Calculations on the gas-phase dissociative electron attachment e⁻ + BCl2(dmp) → BCl(dmp) + Cl⁻ (dmp: 3-dimethylaminopropyl) with PBE0-D3(BJ)//ωB97X-D3(BJ) (remark: not checked against measurements) yield a thermodynamic threshold (T = 0 K) of 1.44 eV.

Calculations on the process C2H(g) + e⁻ → CH(g) + C⁺(g) + 2e⁻ (parent molecule: ethynyl radical) with r2SCAN-D4//ωB97X-D3(BJ) (remark: not checked against measurements) yield a thermodynamic threshold (T = 0 K) of 19.45 eV.

Calculations on the gas-phase dissociative ionization e⁻ + TiCl2(OtBu) → TiCl(OtBu)⁺ + Cl + 2 e⁻ with ωB97M-V//ωB97X-D3(BJ) (remark: not checked against measurements) yield a thermodynamic threshold (T = 0 K) of 11.65 eV.

Calculations on the Sr⁺ + OH⁻ ion-pair channel in electron collisions with gas-phase Sr(OH) with CCSD(T)//ωB97X-D3(BJ) (remark: not checked against measurements) yield a thermodynamic threshold (T = 0 K) of 7.93 eV.

With ωB97M-V//ωB97X-D3(BJ), we obtain for the gas-phase dissociative ionization e⁻ + Ta(NtBu)(NEtMe) → Ta(NEtMe) + NtBu⁺ (rearranged) + 2 e⁻ (remark: not checked against measurements) a thermodynamic threshold (T = 0 K) of 11.81 eV.

With B2GP-PLYP-D3(BJ)//ωB97X-D3(BJ), we obtain for H⁻ formation from gaseous CH3I by electron-induced ion-pair dissociation, leaving CH2I⁺ (remark: not checked against measurements) a thermodynamic threshold (T = 0 K) of 12.00 eV.

Calculations on the gas-phase dissociative ionization e⁻ + ZnCl(NEtMe) → Zn(NEtMe)⁺ + Cl + 2 e⁻ with PBE0-D3(BJ)//ωB97X-D3(BJ) (remark: not checked against measurements) yield a thermodynamic threshold (T = 0 K) of 11.61 eV.

With r2SCAN-D4//ωB97X-D3(BJ), we obtain for the gas-phase dissociative ionization e⁻ + BH3(NHMe2) → BH3⁺ + HNMe2 + 2 e⁻ (remark: not checked against measurements) a thermodynamic threshold (T = 0 K) of 13.28 eV.

Calculations on the gas-phase dissociative electron attachment e⁻ + ScH(OMe)2 → ScH(OMe) + OCH3⁻ with CCSD(T)//ωB97X-D3(BJ) (remark: not checked against measurements) yield a thermodynamic threshold (T = 0 K) of 3.75 eV.

Calculations on the gas-phase dissociative ionization e⁻ + Ta(NtBu)(NEtMe) → Ta(NEtMe)⁺ (rearranged) + NtBu + 2 e⁻ with r2SCAN-D4//ωB97X-D3(BJ) (remark: not checked against measurements; a ground state's spin is unsure) yield a thermodynamic threshold (T = 0 K) of 12.04 eV.

Calculations on the process AlF2(NH2)(g) + e⁻ → AlF(NH2)(g) + F⁺(g) + 2e⁻ with r2SCAN-D4//ωB97X-D3(BJ) (remark: not checked against measurements) yield a thermodynamic threshold (T = 0 K) of 24.15 eV.

With B2GP-PLYP-D3(BJ)//ωB97X-D3(BJ), we obtain for the gas-phase dissociative ionization e⁻ + GeEt3 → GeEt2⁺ + C2H5 + 2 e⁻ (remark: not checked against measurements) a thermodynamic threshold (T = 0 K) of 9.47 eV.

Calculations on the gas-phase dissociative ionization e⁻ + SiMe2(NiPr2) → SiMe(NiPr2) + CH3⁺ + 2 e⁻ with r2SCAN-D4//ωB97X-D3(BJ) (remark: not checked against measurements) yield a thermodynamic threshold (T = 0 K) of 12.27 eV.

With ωB97M-V//ωB97X-D3(BJ), we obtain for the gas-phase electron-impact dissociative ionization e + RuH2(CO)2 → RuH(CO)2⁺ + H + 2e (remark: not checked against measurements) a thermodynamic threshold (T = 0 K) of 10.24 eV.

With B2GP-PLYP-D3(BJ)//ωB97X-D3(BJ), we obtain for the gas-phase dissociative electron attachment e⁻ + SnCl3(OSiMe3) → SnCl2(OSiMe3) + Cl⁻ (remark: not checked against measurements) a thermodynamic threshold (T = 0 K) of 0.07 eV.

With ωB97M-V//ωB97X-D3(BJ), we obtain for the gas-phase electron-impact dissociative ionization e + GeCl3Br → GeCl3⁺ + Br + 2e (remark: not checked against measurements) a thermodynamic threshold (T = 0 K) of 11.58 eV.

With PBE0-D3(BJ)//ωB97X-D3(BJ), we obtain for the gas-phase dissociative ionization e⁻ + SiF3(OSiMe3) → SiF3⁺ + OSiMe3 + 2 e⁻ (remark: not checked against measurements) a thermodynamic threshold (T = 0 K) of 15.25 eV.

Calculations on the gas-phase dissociative electron attachment e⁻ + SnF(NH2) → Sn(NH2) + F⁻ with PBE0-D3(BJ)//ωB97X-D3(BJ) (remark: not checked against measurements) yield a thermodynamic threshold (T = 0 K) of 1.88 eV.

Calculations on I atom elimination from SnI4 upon gas-phase electron capture to leave the SnI3⁻ anion with ωB97M-V//ωB97X-D3(BJ) (remark: not checked against measurements) yield a thermodynamic threshold (T = 0 K) of -1.71 eV.

Calculations on the gas-phase dissociative electron attachment e⁻ + CoCl2(py) → CoCl(py)⁻ + Cl (py: pyridine) with r2SCAN-D4//ωB97X-D3(BJ) (remark: not checked against measurements; a ground state's spin is unsure) yield a thermodynamic threshold (T = 0 K) of 2.57 eV.

Calculations on the gas-phase ion-pair formation e⁻ + AsH(tBu) → AsH⁻ + tBu⁺ + e⁻ with B2GP-PLYP-D3(BJ)//ωB97X-D3(BJ) (remark: not checked against measurements) yield a thermodynamic threshold (T = 0 K) of 7.95 eV.

Calculations on Cl atom elimination from OsOCl4 upon gas-phase electron capture to leave the OsOCl3⁻ anion with r2SCAN-D4//ωB97X-D3(BJ) (remark: not checked against measurements) yield a thermodynamic threshold (T = 0 K) of -0.41 eV.

With PBE0-D3(BJ)//ωB97X-D3(BJ), we obtain for the gas-phase ion-pair formation e⁻ + tBuF → CH3CF(CH2)CH3⁺ (rearranged) + H⁻ + e⁻ (parent molecule: tert-butyl fluoride) (remark: not checked against measurements) a thermodynamic threshold (T = 0 K) of 10.52 eV.

With PBE0-D3(BJ)//ωB97X-D3(BJ), we obtain for the gas-phase dissociative ionization e⁻ + SeHCl → SeCl⁺ + H + 2 e⁻ (remark: not checked against measurements) a thermodynamic threshold (T = 0 K) of 12.19 eV.

With CCSD(T)//ωB97X-D3(BJ), we obtain for the gas-phase dissociative electron attachment e⁻ + GeCl3(NH2) → GeCl3 + NH2⁻ (remark: not checked against measurements) a thermodynamic threshold (T = 0 K) of 2.93 eV.

Calculations on F⁻ formation from gaseous RuF2(OH) by electron-induced ion-pair dissociation, leaving RuF(OH)⁺ with r2SCAN-D4//ωB97X-D3(BJ) (remark: not checked against measurements; a ground state's spin is unsure) yield a thermodynamic threshold (T = 0 K) of 9.80 eV.

Calculations on the gas-phase dissociative ionization e⁻ + TaO2(OH) → TaO(OH)⁺ + O + 2 e⁻ with r2SCAN-D4//ωB97X-D3(BJ) (remark: not checked against measurements) yield a thermodynamic threshold (T = 0 K) of 14.29 eV.

With r2SCAN-D4//ωB97X-D3(BJ), we obtain for the gas-phase dissociative ionization e⁻ + ZrCl3(StBu) → ZrCl3⁺ + StBu + 2 e⁻ (remark: not checked against measurements) a thermodynamic threshold (T = 0 K) of 11.39 eV.

Calculations on the gas-phase dissociative electron attachment e⁻ + GeOF → GeF + O⁻ with ωB97M-V//ωB97X-D3(BJ) (remark: not checked against measurements) yield a thermodynamic threshold (T = 0 K) of 2.47 eV.

With B2GP-PLYP-D3(BJ)//ωB97X-D3(BJ), we obtain for the gas-phase dissociative ionization e⁻ + AlCl2(OtBu) → AlCl(OtBu) + Cl⁺ + 2 e⁻ (remark: not checked against measurements) a thermodynamic threshold (T = 0 K) of 17.86 eV.

Calculations on the gas-phase electron-impact dissociative ionization e + MgCl(NCO) → MgCl⁺ + NCO + 2e with B2GP-PLYP-D3(BJ)//ωB97X-D3(BJ) (remark: not checked against measurements) yield a thermodynamic threshold (T = 0 K) of 12.55 eV.

With B2GP-PLYP-D3(BJ)//ωB97X-D3(BJ), we obtain for the gas-phase dissociative ionization e⁻ + AlH3(NMe3) → AlH2(NMe3) + H⁺ + 2 e⁻ (remark: not checked against measurements) a thermodynamic threshold (T = 0 K) of 17.27 eV.